When MgHg4S5 (P63mc) is calculated with SOGGA11-X (remark: doubtful: it includes the strain energy of another functional's geometry), the energy relative to the P3m1 order with 20% unlike pairs is 0.137 meV/atom. We ran optB88-vdW on TaMoSi2C4 (P3m1) (ordered, space group P3m1, 10% unlike pairs) (remark: doubtful: it includes the strain energy of another functional's geometry) and found that its energy relative to the P3m1 order with 20% unlike pairs is 11.14 meV/atom. We ran MS-B86bl on WTiSi2C4 (P3m1) (ordered, space group P3m1, 10% unlike pairs) (remark: doubtful: it includes the strain energy of another functional's geometry) and found that its energy relative to the P3m1 order with 20% unlike pairs is 3.300 meV/atom. We ran r2SCANh on Mg2CdZnS4 (P3m1) (ordered, space group P3m1, 40% unlike pairs) (remark: doubtful: it includes the strain energy of another functional's geometry) and found that its energy relative to the P3m1 order with 20% unlike pairs is 0.448 meV/atom.